Computed values

crystal & theory & remark & result \\
\hline
SiC:H glass (37 at.% Si, 38 at.% C and 25 at.% H, 1.793 g/cc) & r²SCAN+rVV10 & a learned potential made the glass & harmonic lattice specific heat C_V at 500 K 1.17 J g⁻¹ K⁻¹; harmonic lattice specific heat C_V at 600 K 1.26 J g⁻¹ K⁻¹ \\
amorphous Si78Al22 oxynitride with 64% N & r²SCAN+rVV10 & a learned potential made the glass & harmonic lattice specific heat C_V at 100 K 0.189 J g⁻¹ K⁻¹; harmonic lattice specific heat C_V at 150 K 0.344 J g⁻¹ K⁻¹; harmonic lattice specific heat C_V at 200 K 0.486 J g⁻¹ K⁻¹; harmonic lattice specific heat C_V at 250 K 0.609 J g⁻¹ K⁻¹; harmonic lattice specific heat C_V at 300 K 0.713 J g⁻¹ K⁻¹; harmonic lattice specific heat C_V at 400 K 0.867 J g⁻¹ K⁻¹ \\